Simulation summary

NaTlSnBr₆ (P3̄1c, trigonal) was studied in r2SCAN+rVV10, where its Sn–Br nearest-neighbor distance equals 2.63 Å, its Na–Br nearest-neighbor distance equals 2.93 Å and its Tl–Br nearest-neighbor distance equals 3.24 Å.
Within r2SCAN+rVV10, CClF₃ (Cmc2₁, orthorhombic) is found to have a C–F nearest-neighbor distance of 1.33 Å and a C–Cl nearest-neighbor distance of 1.76 Å.
PuIrIn₅ (P4/mmm, tetragonal) was studied in DFT-r2SCAN, where its Ir–In nearest-neighbor distance equals 2.76 Å, its In–In nearest-neighbor distance equals 2.97 Å and its Pu–In nearest-neighbor distance equals 3.25 Å.
Ca₆N₃I₂Br (P3̄m1, trigonal) was studied in DFT-r2SCAN, where its Ca–N nearest-neighbor distance equals 2.49 Å, its Ca–Br nearest-neighbor distance equals 3.10 Å and its Ca–I nearest-neighbor distance equals 3.28 Å.
K₃InI₄ (Cmmm, orthorhombic) was studied in r2SCAN+rVV10, where its In–I nearest-neighbor distance equals 3.49 Å and its K–I nearest-neighbor distance equals 3.49 Å.
ScPdGa₅ (P4/mmm, tetragonal) was studied in DFT-r2SCAN, where its Pd–Ga nearest-neighbor distance equals 2.55 Å, its Ga–Ga nearest-neighbor distance equals 2.81 Å and its Sc–Ga nearest-neighbor distance equals 2.86 Å.
Within DFT-r2SCAN, SrPo(BO₃)₂ (R3̄, rhombohedral) is found to have a B–O nearest-neighbor distance of 1.38 Å, a Po–O nearest-neighbor distance of 2.24 Å and a Sr–O nearest-neighbor distance of 2.53 Å.
C₁₂H₃₄Gd₂N₂O₂₆P₄ (P1̄, triclinic) was studied in r2SCAN+rVV10, where its H–O nearest-neighbor distance equals 0.97 Å, its N–H nearest-neighbor distance equals 1.05 Å, its H–C nearest-neighbor distance equals 1.09 Å, its C–O nearest-neighbor distance equals 1.24 Å, its P–O nearest-neighbor distance equals 1.50 Å and its Gd–O nearest-neighbor distance equals 2.30 Å.
HfCo₃Al₂ (P4/mmm, tetragonal) was studied in DFT-r2SCAN, where its Co–Al nearest-neighbor distance equals 2.51 Å and its Hf–Co nearest-neighbor distance equals 2.66 Å.
Within DFT-r2SCAN, Cu₃SeS₂ (Cmcm, orthorhombic) is found to have a S–S nearest-neighbor distance of 2.12 Å, a Cu–Se nearest-neighbor distance of 2.23 Å and a Cu–S nearest-neighbor distance of 2.31 Å.
Cs2MgFe(CN)6 (Fm-3m) was studied in DFT-r2SCAN, where its C–N nearest-neighbor distance equals 1.17 Å, its Fe–C nearest-neighbor distance equals 1.88 Å, its Mg–N nearest-neighbor distance equals 2.15 Å and its Cs–N nearest-neighbor distance equals 3.70 Å.
Sr₃Ni₂CmO₈ (Amm2, orthorhombic) was studied in r2SCAN+U, where its Ni–O nearest-neighbor distance equals 1.90 Å, its shortest Cm–O bond length equals 2.39 Å and its Sr–O nearest-neighbor distance equals 2.44 Å.
Within r2SCAN+rVV10, KUTaS₆ (P312, trigonal) is found to have a Ta–S nearest-neighbor distance of 2.44 Å, a U–S nearest-neighbor distance of 2.54 Å and a K–S nearest-neighbor distance of 3.14 Å.
Within DFT-r2SCAN, Tl₃Sr₂BiO₈ (R3m, rhombohedral) is found to have a Bi–O nearest-neighbor distance of 2.14 Å, a Tl–O nearest-neighbor distance of 2.24 Å and a Sr–O nearest-neighbor distance of 2.35 Å.
Ca₃Mn₂Cu₂P₄ (P3̄m1, trigonal) was studied in DFT-r2SCAN, where its Cu–P nearest-neighbor distance equals 2.32 Å, its Mn–P nearest-neighbor distance equals 2.44 Å and its Ca–P nearest-neighbor distance equals 2.95 Å.
Within r2SCAN+rVV10, K₃EuP₂S₈ (P2₁, monoclinic) is found to have a P–S nearest-neighbor distance of 2.01 Å, a Eu–S nearest-neighbor distance of 2.89 Å and a K–S nearest-neighbor distance of 3.14 Å.